Task: estimate the r2SCAN result for an H atom (neighbours In at 1.88 Å (which has 4 O), In at 1.97 Å (4 O); nearest O at 2.73 and 2.85 Å) at an O vacancy holding one H (charge 0; as H on metal; the missing O was bonded to 3 In; nearest metals In at 2.3 Å, In at 2.3 Å, In at 3.0 Å, Zn at 3.2 Å and Ga at 3.2 Å) in amorphous InGaZnO4 of low density (4.75 g/cm³) (remark: not checked against measurements; a learned potential made the glass; this form is never the stable one in HSE06).
Answer: ¹H isotropic hyperfine coupling constant 64 MHz, A_min(¹H) (hyperfine principal value of smallest magnitude) 62.4 MHz, middle eigenvalue of the ¹H hyperfine matrix (ordered by magnitude) 62.7 MHz and principal ¹H hyperfine coupling constant of greatest magnitude 67.0 MHz